Calculated properties

compound  space group  method  hole mass along the b-axis [mₑ]  hole effective mass along a [mₑ]
Cs2Ag2PuTe4  C2/m  r2SCAN+rVV10  0.51  2.7